Crystal & Space group & Case & measured & Theory & Remark & Result \\
\hline
Cd₂STe & Cm, #8 & - & - & PBEsol & - & volume per atom 29 Å^3/atom \\
Ti₃Ga₂N & P4₁32, #213 & - & - & r2SCAN & - & calculated energy gap 0.0 eV \\
CsK₂AsO₄(100) slab & I4̄2m, #121 & 6.4 Å thin film & - & PBEsol & - & ionization potential (IP) 4.3 eV \\
MgCdS₂ & P4̄m2, #115 & neutral sulfur monovacancy, 32-atom supercell, referenced to the pure elements & - & r2SCAN & - & ΔEf 3.6 eV \\
Na10AsPO8Te2 & P-4m2 & - & - & PBEsol & doubtful & directionally averaged hole effective mass (harmonic mean) 1.763 m_0 \\
Y₂CuZnAs₂O₂ & P4̄m2, #115 & neutral copper-on-yttrium antisite defect, 32-atom supercell & - & r2SCAN+SOC & - & near-Fermi-level density of states (DOS, window half-width ≈ 0.4 eV) 0.315 states/eV per atom \\
Sr₆Pt₂Au(101̄1) slab & P3̄1m, #162 & 9.5 Å thin film & - & HSE06 & - & near-Fermi-level density of states (DOS, window half-width ≈ 0.2 eV) 0.477 states/eV per atom \\
Ba₃CaFe₂O₉ & P3̄m1, #164 & neutral calcium-on-iron antisite defect, 30-atom supercell & - & r2SCAN & doubtful: the moment doesn't fit the electron count, so bands are partly filled on this k-mesh & M_tot per cell 2.248 μB; largest local magnetic moment (spin contribution) 2.372 μB \\
Sc₃RuGa₂Al₂Zn & Amm2, #38 & - & - & PBEsol & - & ΔEf -0.6 eV/atom \\
Sr₅Sn₂(001) slab & C2/c, #15 & 8.4 Å thin film & - & vdW-DF-C09 & - & ionization potential (IP) 2.0 eV \\
alpha-cobalt(II) dicyanamide & - & iron atom occupying a cobalt lattice site, 1 out of 4 & - & HSE06 & - & calculated maximum gap around the Fermi energy 3.644 eV; calculated energy gap between occupied and unoccupied states 3.644 eV; M_tot per cell 3 μB; largest local magnetic moment (spin contribution) 0.894 μB \\
Y₃Sc₃In₂N₈ & P2/m, #10 & carbon atom occupying a nitrogen lattice site (next to 1 In, 2 Sc and 3 Y), 1 out of 16 & - & HSE06 & - & ΔE_sub 4.2 eV \\
In₂GaAl₂As₅ & Imm2, #44 & neutral interstitial lithium, 30-atom supercell, referenced to the pure elements & - & N12 & doubtful: it includes the strain energy of another functional's geometry & ΔEf 0.4 eV \\
Cd₅S₂Se₃ & Cm, #8 & neutral selenium monovacancy (site 2 of 3), 30-atom supercell & - & AM05 & - & calculated maximum gap around the Fermi energy 1.005 eV; calculated energy gap between occupied and unoccupied states 1.005 eV \\
CdHg₄SSe₄(100) slab & Imm2, #44 & 8.6 Å thin film & - & HSE06 & - & ionization potential (IP) 5.9 eV \\
CaNbO3 & R3c & - & - & HSE06 & doubtful: it includes the strain energy of another functional's geometry & ΔEf -2.8 eV/atom \\
RbCdCrCl₆ & P312, #149 & titanium atom occupying a chromium lattice site, 1 out of 6 & - & r2SCAN+rVV10 & - & calculated energy gap between occupied and unoccupied states 0.761 eV \\
Sc₂ZrNi₄Si₄ & Immm, #71 & gallium atom occupying a silicon lattice site (6-fold site), 1 out of 16 & - & HSE12s & - & near-Fermi-level density of states (DOS, window half-width ≈ 0.4 eV) 0.390 states/eV per atom \\
Ba5Pd2Sn & Fmmm & K substituting for Ba (site 3 of 3), 1 in 20 & - & PBEsol & doubtful: the moment doesn't fit the electron count, so bands are partly filled on this k-mesh & M_tot per cell 1.226 μB; largest local magnetic moment (spin contribution) 0.029 μB \\
Co₆Cu(001) slab & C2/m, #12 & 14.7 Å thin film & - & PBEsol+DMFT & - & largest local d moment surviving at long times in the paramagnet 1.235 μB; largest instantaneous d-shell magnetic moment 1.756 μB; mass enhancement m*/m 2.700 \\
CrB-type LaGa & Cmcm & - & - & PET-MAD-S 1.6 (machine-learned potential) & - & volume per atom 28 Å^3/atom \\
LaCu₂SnSb & Cmme, #67 & - & - & SG4 & - & near-Fermi-level density of states (DOS, window half-width ≈ 0.4 eV) 0.227 states/eV per atom \\
Mg4Pd3Au & R-3m & - & - & PBEsol & - & near-Fermi-level density of states (DOS, window half-width ≈ 0.4 eV) 0.354 states/eV per atom \\
Pt₂GeSi₂ & P1̄, #2 & neutral silicon monovacancy (5-fold site), 30-atom supercell & - & PBEsol & - & near-Fermi-level density of states (DOS, window half-width ≈ 0.4 eV) 0.329 states/eV per atom \\
ditungsten trinitride & P6₃/mmc, #194 & isolated sheet, 2L & - & r2SCAN+rVV10 & - & work function φ 7.2 eV \\
Sr₃Ca₅ & R3̄m, #166 & neutral strontium monovacancy (next to 12 Sr), supercell of 32 atoms, under calcium-rich conditions & - & HSE06 & doubtful: it includes the strain energy of another functional's geometry & ΔEf 1.0 eV \\
CaZn₂Si₂ & I4/mmm, #139 & - & - & PBEsol & - & ΔEf -0.3 eV/atom \\
stannite CCdTS & I4̄2m, #121 & - & band gap 1.41 eV & TASK & - & calculated maximum gap around the Fermi energy 0.930 eV; calculated energy gap between occupied and unoccupied states 0.742 eV \\
Lu3HfN4 & Cmmm & - & - & r2SCAN & - & lattice parameter a 6.624 Å; b-axis lattice constant 9.338 Å; unit-cell parameter c 3.301 Å; crystal density 12.35 g/cm³; average nearest-neighbor distance 2.304 Å; Lu–neighbour distance averaged over the 6 closest atoms 2.358 Å \\
V5Mo4Rh & P4/mmm & (110) surface, 6.4 Å film & - & HSE06 & doubtful & near-Fermi-level density of states (DOS, window half-width ≈ 0.2 eV) 0.875 states/eV per atom \\
LuAlNb2O8 & P1 & Ti substituting for Nb (6-fold site), 1 in 6 & - & r2SCAN & - & M_tot per cell 1 μB; largest local magnetic moment (spin contribution) 0.763 μB \\
SrCaAg₂(110) slab & P4/mmm, #123 & 8.0 Å thin film & - & LDA & - & work function φ 2.4 eV \\